Simulation summary

r2SCAN run on BaPtGe₃ (I4mm, no. 107) finished: magnetic moment = 0.00 μB/atom
r2SCAN+rVV10 run on Lu₂Ni₂I (P6₃/mmc, no. 194) finished: magnetic moment = 0.00 μB/atom
r2SCAN+rVV10 run on RbKP₃ (Fmmm, no. 69) finished: magnetic moment = 0.00 μB/atom
r2SCAN run on MgC₂ (P4₂/mnm, no. 136) finished: magnetic moment = 0.00 μB/atom
r2SCAN run on ScMoN₂ (P6₃/mmc, no. 194) finished: magnetic moment = 0.00 μB/atom
r2SCAN+rVV10 run on Ti(SCN)₂S (P1, no. 1) finished: magnetic moment = 0.00 μB/atom
r2SCAN+rVV10 run on La2In2Br (P63/mmc) finished: magnetic moment = 0.00 μB/atom
r2SCAN run on Cu₂AlBS₄ (I4̄2m, no. 121) finished: magnetic moment = 0.00 μB/atom